Simulation summary

According to MACE-MPA-0 (machine-learned potential), CdSnSeTe [R3m] has a lowest optical phonon frequency at Γ (imaginary shown as negative) of 56.27 cm-1.